Computed values

Crystal & Case & Functional & Remark & Result \\
\hline
aqueous oxidation of the Si-As bond of SiF3-AsH2 (a cluster model of arsenic-doped silicon) by peracetic acid & 3 extra explicit H2O, [etchant] = 1 M, multistep oxidation pathway & PBE0-D3(BJ)/SMD//B3LYP-D4 & this method missed its lab check & Gibbs free energy of the reactant complex relative to the separated reactants at 25 °C 36.5 kJ/mol; free energy of TS1 (Si–O formation with H transfer) relative to the isolated reactants at 25 °C 40.9 kJ/mol; Gibbs energy of the addition intermediate at 25 °C measured from the isolated reactants 24.5 kJ/mol; free energy of the second transition state (formation of the As-O bond, cleavage of the Si-As and O-O bonds and hydrogen transfer) with respect to the isolated reactants at 25 °C 50.7 kJ/mol; G_rel of the product complex (25 °C, reference: infinitely separated reactants) -358.2 kJ/mol \\
aqueous HO2⁻ oxidation of Si-C in Si(OSiH3)(OH)2-CH3, a cluster model for low-k organosilicate glass & 3 extra explicit H2O, [etchant] = 1 M, multistep oxidation pathway & ωB97M-V/SMD//B3LYP-D4 & this method missed its lab check & Gibbs free energy of the reactant complex relative to the separated reactants at 25 °C -11.0 kJ/mol; free energy of the Si–O bond-forming transition state TS1 relative to the isolated reactants at 25 °C 35.5 kJ/mol; Gibbs energy of the addition intermediate at 25 °C measured from the isolated reactants 10.4 kJ/mol; G_rel of the product complex (25 °C, reference: infinitely separated reactants) -335.0 kJ/mol \\
combined attack of HF and H3O⁺ in water that cleaves the Ta–N bond of the oxidized tantalum nitride surface model TaO(OH)2-NHTaO(OH)2 & microsolvated by 3 additional H2O, c(preassociated etchant) = 1 mol/L, entering ligand first adds to the metal center & LC-ωPBE-D3(BJ)/SMD//B3LYP-D4 & this method missed its lab check; includes the metal's uptake of water; the metal may hold too few waters; forms with a further bridge, which can be much lower, were left out & Gibbs free energy of the reactant complex relative to the separated reactants at 25 °C -147.8 kJ/mol; G_rel of the product complex (25 °C, reference: infinitely separated reactants) -257.9 kJ/mol \\
cleavage of the Si–O bond by aqueous OH⁻ in the Si(OSiH3)(OH)2-OSiH3 cluster model of SiO2 & plus 4 explicit H2O, etchant conc. 1 M, proceeding associatively & ωB97M-V/SMD//B3LYP-D4 & this method missed its lab check & Gibbs free energy of the reactant complex relative to the separated reactants at 25 °C -22.6 kJ/mol; free energy of TS1 (Si–O formation with H transfer) relative to the isolated reactants at 25 °C 41.0 kJ/mol; Gibbs energy of the addition intermediate at 25 °C measured from the isolated reactants -2.3 kJ/mol; G(TS2) − G(separated reactants) for the Si–O bond-breaking step at 25 °C 21.9 kJ/mol; G_rel of the product complex (25 °C, reference: infinitely separated reactants) -15.3 kJ/mol \\
In-N bond breaking by HCl(aq) in InN modeled as an In(OH)2(H2O)-NH2 cluster & microsolvated by 3 additional H2O, c(preassociated etchant) = 1 mol/L, entering ligand first adds to the metal center & PBE0-D3(BJ)/SMD//B3LYP-D4 & this method missed its lab check; includes the metal's uptake of water; the metal may hold too few waters & Gibbs free energy of the reactant complex relative to the separated reactants at 25 °C -49.1 kJ/mol; free energy of the In–Cl bond-forming transition state TS1 relative to the isolated reactants at 25 °C -27.1 kJ/mol; G(intermediate) − G(separated reactants) at 25 °C (bond intact, new non-aqua ligand on the metal) -71.2 kJ/mol; G(TS2) − G(separated reactants) for the In–N bond-breaking step at 25 °C -23.4 kJ/mol; G_rel of the product complex (25 °C, reference: infinitely separated reactants) -52.9 kJ/mol \\
aq. H2O2 oxidation of In(OH)2(H2O)-AsH2 (In-As bond, InAs cluster model) & 4 extra explicit H2O, [etchant] = 1 M, multistep oxidation pathway & LC-ωPBE-D3(BJ)/SMD//B3LYP-D4 & this method missed its lab check; includes the metal's uptake of water; the metal may hold too few waters & Gibbs free energy of the reactant complex relative to the separated reactants at 25 °C -21.6 kJ/mol; Gibbs energy of the first transition state relative to the separated reactants, As-O forms, O-O breaks and 2 H transfers, 25 °C 118.2 kJ/mol; G_rel(INT1), separated-reactant reference, intact bond and no new group other than water on the metal after the oxidant splits, 25 °C -266.4 kJ/mol; relative Gibbs energy of TS2 (2 H transfers, 25 °C, separated reactants = 0) -257.6 kJ/mol; second-intermediate Gibbs free energy relative to the reactant asymptote, with the bond whole and no new group other than water on the metal after the oxidant has split, 25 °C -285.1 kJ/mol; G_rel of the product complex (25 °C, reference: infinitely separated reactants) -287.5 kJ/mol \\
HF-induced Ti–O bond scission in TiF3-OSi(OH)3 (a cluster representing titanium silicate) in water & 3 additional explicit waters, etchant concentration 1 mol/L, via initial coordination of the entering group to the metal & PBE0-D3(BJ)/SMD//B3LYP-D4 & this method missed its lab check; includes the metal's uptake of water; the metal may hold too few waters; forms with a further bridge, which can be much lower, were left out & Gibbs free energy of the reactant complex relative to the separated reactants at 25 °C -24.4 kJ/mol; free energy of TS1 (Ti–F formation with H transfer) relative to the isolated reactants at 25 °C 0.1 kJ/mol; ΔG of the first intermediate (bond unbroken, new non-aqua ligand on the metal) vs. separated reactants at 25 °C -29.5 kJ/mol; ΔG of the second intermediate vs. separated reactants (bond intact, new ligand other than H2O on the metal, 25 °C) -38.3 kJ/mol; ΔG‡ for Ti-O bond cleavage via TS3 measured from the separated reactants at 25 °C -5.4 kJ/mol; G_rel of the product complex (25 °C, reference: infinitely separated reactants) -35.2 kJ/mol \\
aqueous oxidation of the Si-B bond of SiH2(OH)-BH3⁻ (a cluster model of boron-doped silicon) by H2O2 with F⁻ & 3 extra explicit H2O, preassociated etchant at 1 mol/L, concerted oxidation & ωB97M-V/SMD//B3LYP-D4 & this method missed its lab check; continuum solvation is poor at so high a charge & Gibbs free energy of the reactant complex relative to the separated reactants at 25 °C 23.9 kJ/mol; Gibbs energy barrier ΔG‡ from separated reactants, new Si-O and B-O bonds, cleaved Si-B and O-O bonds and H transfer, 25 °C 133.2 kJ/mol; G_rel of the product complex (25 °C, reference: infinitely separated reactants) -463.7 kJ/mol \\